First-principles data

Compound & System & Functional & Remark & BE(Hf 4f7/2) relative to E_vac of the surface prior to adsorption (single-line experimental calibration) [eV] \\
\hline
hydroxylated (-111) surface of monoclinic HfO2 with 2.3 terminal and 2.3 bridging OH groups per nm² & surface Hf atom (bonded to 6 O, and to O of the adsorbate; 1.8 Å below the adsorbate-free surface's top heavy atom) beside the adsorbed product of the step O-SiH2(NEt2)* + H2O → O-SiH2(OH)* + HNEt2 (earlier: SiH2(NEt2)2 binds at O-H and loses NEt2 as HNEt2), adsorption density 0.76 nm⁻² & r²SCAN ΔSCF on r²SCAN+rVV10 geometries & its lab check passed, but had no case like this; its calibration, in a metal, may not carry over; the product may have lower forms; less sure for a transition metal in a compound & 21.48 \\